First-principles data

Task: estimate the rev-vdW-DF2 result for the bond scission step AlCl₃* → AlCl₂* + Cl* on the Al/Ir-terminated (110) facet of IrAl decorated with Al adatoms at 3.9 nm⁻² (1.02 nm² cell) (remark: this method missed its lab check on clean surfaces' barriers; the clean surface's value is doubtful).
Answer: transition-state destabilisation relative to the clean surface, both energies referenced to the gas (positive = less stable) 0.38 eV

Q: What does r2SCAN+rVV10//rev-vdW-DF2 give for the reaction Ir(CH2CHCHCH2)(Cp)* → Ir(CH2CHCHCH2)* + (Cp)* on Ir(111) precovered with 5.6 CO per nm² (1.61 nm² cell) (remark: the same calculation in rev-vdW-DF2 missed its lab check on clean surfaces' barriers; the saddle is mainly another motion than the bond's breaking; the clean surface's value is doubtful)?
A: The transition-state destabilisation relative to the clean surface, both energies referenced to the gas (positive = less stable) is 0.18 eV.